Simulation summary

According to r2SCAN, Ag migration by the vacancy mechanism in NiSi2 in Fm-3m (fluorite-type, on Ni's site, paired with a vacancy of Ni) (remark: In r2SCAN the search met a form with two or more host atoms on other elements' sites, 3.2 eV under the path's top) has a migration barrier (in all three dimensions) of 3.76 eV and a top of the highest hop in which the guest moves of 3.52 eV.